- RhCuF6 (space group No. 8): OFR2 (remark: doubtful: it includes the strain energy of another functional's geometry) energy relative to the C2/m order with 100% unlike pairs 30.35 meV/atom
- Rb4CuAgP2 (space group No. 12), C2/m chemical order, 33% hetero-pairs: hybrid DFT (HSE06) energy relative to the C2/m order with 100% unlike pairs 1.044 meV/atom
- K4CdZnSn2 (space group No. 8): vdW-DF-C09 (remark: doubtful: it includes the strain energy of another functional's geometry) energy relative to the C2/m order with 100% unlike pairs 0.643 meV/atom
- Mg3Pb3Cu4In4 (space group C2/m), C2/m order with 75% unlike pairs: DFT (r2SCAN) (remark: doubtful: it includes the strain energy of another functional's geometry) energy relative to the C2/m order with 100% unlike pairs 11.48 meV/atom